1. palladium monotelluride(11-20) (space group No. 160), 22.1 Å film: r2SCAN surface energy 0.45 J/m²
2. Sc4HfN4(10-11) (space group No. 166), 11.0 Å film: optB88-vdW density of states within about 0.2 eV of the Fermi level 0.506 states/eV per atom
3. CuNiP (space group F-43m), Co substituting for Ni, 1 in 8: optB88-vdW density of states within about 0.4 eV of the Fermi level 0.604 states/eV per atom
4. Rh4Ni3Ge(100) (space group No. 139), 7.6 Å film: HSE03 density of states within about 0.2 eV of the Fermi level 0.358 states/eV per atom, spin polarisation near the Fermi level -23.68 %, largest spin moment on one atom 1.361 μB
5. PtAu5Ag4 (space group P4/mmm), (101) surface, 11.3 Å film: LDA (remark: doubtful) density of states within about 0.2 eV of the Fermi level 0.428 states/eV per atom
6. Mg5Ag6Al (space group C2/m), neutral Al-on-Ag antisite (next to 6 Ag, 1 Al and 7 Mg), 24-atom cell: r2SCAN density of states within about 0.4 eV of the Fermi level 0.260 states/eV per atom
7. Ba4Mg4Al3Ga (space group No. 107): PBEsol density of states within about 0.4 eV of the Fermi level 0.779 states/eV per atom, energy of mixing from BaMgGa and BaMgAl in the P4/nmm structure 0.782 meV/atom
8. FrSnBr3 (space group Pm-3m), Al substituting for Sn, 25% Al: DD-r2SCANH calculated gap between filled and empty levels 0.000 eV
9. CaNi2P2O8 (space group R-3), neutral O vacancy (1-fold site), 52-atom cell: LDA net spin moment of the cell 0.000 μB, largest spin moment on one atom 1.534 μB
10. Co6PdNi(11-20) (space group No. 156), 3.8 Å film: PBEsol magnetic moment 1.53 μB per atom
11. BaSr2Mg (space group No. 12), Cd substituting for Mg, 1 in 8: PBEsol lattice constant a 8.359 Å, lattice constant b 8.367 Å, lattice constant c 11.19 Å, mean distance from the doped site to its 8 nearest neighbours 3.546 Å, change in volume per atom -0.649 %
12. MgAgCl3(10-10) (space group No. 162), 11.4 Å film: PBEsol ionization energy 7.03 eV